Q: What does r²SCAN+rVV10 give for K4N2Br3 in C2/c?
A: The energy of formation is -1.3 eV/atom.